crystal; case; method; remark; initial-state Si 2p binding energy shift due to the defect, for a single atom 3.5 Å from the defect centre [eV]; initial-state Si 2p binding energy shift due to the defect, for a single atom 3.6 Å from the defect centre [eV]
SiO2/Si(001) structure after nitridation; "N dangling bond (backed by two Si) with S in place of the N (charge 0; 2.1 Å into the amorphous SiO2 from the interface; nearest its centre are S at 0.0 Å, Si at 2.1 Å and Si at 2.1 Å) in a stack"; PBEsol on HSE06 geometries; "atoms' shifts narrowly missed their lab check; one small model of the interface"; 0.06; -0.06